Q: What does RPBE//r2SCAN+rVV10 give for the reaction O-SiHCl2* + O → O-SiCl2* + OH (hydrogen abstraction by a radical; following O-H* + SiHCl3 → O-SiHCl2* + HCl; the grafted Si is bonded to one O of the surface) on α-cristobalite SiO₂(101) with a single-silanol density of 4.9 nm⁻² (1.63 nm² supercell) (remark: not checked against measurements)?
A: The reaction energy (from the separated reactants to the separated products, at the best site found) is -0.74 eV.

Q: What does r2SCAN ΔSCF give for an In atom (neighbours O at 2.05, 2.11, 2.14, 2.22 and 2.23 Å; nearest metal In at 3.22 Å; 2.34 Å from the defect) at an O vacancy (charge +2; the missing O was bonded to 4 In; nearest metals In at 2.2 Å, In at 2.3 Å, In at 2.3 Å, In at 2.5 Å and In at 3.6 Å) in a-InGaO (In:Ga = 2:1) (remark: not checked against measurements; a learned potential made the glass; without the cell's charged background, about 0.2 eV higher per unit of positive charge)?
A: The core-level In 3d binding-energy shift (relative to its element's mean in the defect-free film) is 0.35 eV.

Q: What does optB88-vdW//rev-vdW-DF2 give for the reaction Ru(CH2CHCHCH2)(PhEt)* → Ru(cyclo[C(CH2CH2)CHCHCHCHCH])(CH2CHCHCH2)* + H* on Ru(10-15) precovered with 1.2 PhEt per nm² (1.69 nm² cell, PhEt: ethylbenzene) (remark: the same calculation in rev-vdW-DF2 missed its lab check on clean surfaces' barriers; the barrier may be too high, as the path starts above the reactants' lowest state; it binds differently on the clean surface)?
A: The energy of the transition state less that on the clean surface, both relative to the gas is -0.23 eV.

Q: What does r2SCAN+rVV10 give for the β-Si₃N₄(0001) surface bearing 6.0 OH and 6.0 NH per nm², with 1.3 HCl per nm² adsorbed (1.50 nm² surface cell) (remark: a rebuilt layer, which a real surface needn't reach; the starting surface has a lower form)?
A: The highest occupied level of the slab's upper half (relative to vacuum) is -6.80 eV and the lowest unoccupied level of the slab's upper half (relative to vacuum) is -1.52 eV.

Q: What does r²SCAN give for an O atom (bonded to 3 In and 1 Ga; 2.69 Å from the defect) at interstitial H (charge -1; as a hydroxyl; nearest metals In at 2.5 Å, Ga at 2.7 Å, In at 2.8 Å, In at 2.8 Å and In at 3.1 Å) in amorphous In-Ga oxide (In:Ga = 3:1) (remark: not checked against measurements; a learned potential made the glass; metals trap two of the electrons, and in HSE06 such forms are almost never as stable as charge +1; without the cell's charged background, about 0.2 eV higher per unit of positive charge; with the core hole its sign may differ)?
A: The initial-state O 1s binding-energy shift (relative to its element's mean in the defect-free film) is -0.02 eV and the initial-state O 1s binding-energy shift (relative to the same atom without the defect) is -0.07 eV.

Task: estimate the GGA-PBEsol result for layered hexagonal AlN co-doped with 16.7 cat% Ca and 16.7 cat% Hf, held flat (lattice-matched in plane to wurtzite (0001), biaxially strained by +3%, one SQS supercell (Al₃₂Ca₈Hf₈N₄₈)) (remark: not checked against measurements).
Answer: energy relative to the wurtzite film 114.4 meV per formula unit

Q: What does rev-vdW-DF2 give for the reaction NiO(iPr-dad)* → NiO* + iPr-dad* on Ni(111) (iPr-dad: 1,4-diisopropyl-1,4-diazabutadiene) (remark: this method puts whole depositions too far uphill)?
A: The reaction energy (each species adsorbed separately) is 0.82 eV.

Q: What does HSE give for Ga-on-Hf substitutional defect near the amorphous HfO₂/amorphous InGa₃Zn₂O₈ heterointerface (d = 1.5 Å from interface 2 into a-HfO₂, local coordination 6 × O) (remark: one site in one model; involves a charge at which the stack's own anions bond to each other; this method missed its lab check; includes rebonding)?
A: The mass-weighted displacement ΔQ between the charge states (+1/-1) is 9.0 amu^½ Å.

Task: estimate the RPBE on rescaled r2SCAN geometries result for a substrate-free layer, 0.22 nm thick, parallel to the (0001) plane of Re (rhenium) in P6₃/mmc (1-atomic-layer slab) (remark: not checked against measurements; the relaxation wasn't fully converged).
Answer: excess energy over the bulk crystal (0 K) 2.772 eV/atom and excess energy per nominal surface area (0 K) 3.31 J/m²

Q: What does PBEsol on HSE06 geometries give for the complex formed by a W atom occupying a Hf lattice site and a Si atom occupying a Hf lattice site in baddeleyite-type hafnia (charge +1, spin 1/2, about C1 symmetry, nucleus: Hf with 7 O at 2.07 to 2.24 Å, 3.47 Å from the atom with the most spin)?
A: The net spin on the atom (in its Voronoi cell) is 0.006 electrons.

Q: What does rev-vdW-DF2//r2SCAN+rVV10 give for the reaction Ti(NMe2)4 → Ti(NMe2)3* + NMe2* (dissociative adsorption) on clean Ge(100)-p(2×2) with buckled dimers (1.28 nm² surface cell) (remark: r2SCAN+rVV10 missed its lab check on barriers; a higher saddle may lie on the way; a more strongly bound state lies off this path; the saddle covers only a later part of the step)?
A: The activation barrier (from the adsorbed state) is 0.36 eV and the overall barrier (largest rise from any state to a later one) is 0.36 eV.

Q: What does DD-PBE0 on HSE06 geometries give for the complex formed by a vanadium atom occupying a Si lattice site and a Cl atom occupying a C lattice site in 4H-silicon carbide (4H polytype, charge 0, spin 1, on the quasi-cubic site of C and the quasi-cubic site of Si, about Cs symmetry, nucleus: C with 4 Si at 1.87 to 1.89 Å, 4.04 Å from the atom with the most spin, mean of 4 alike)?
A: The isotropic ¹³C hyperfine coupling a is 3.35 MHz, the axial ¹³C hyperfine coupling b (A∥ = a + 2b) is 0.50 MHz and the net spin on the atom (in its Voronoi cell) is 0.007 electrons.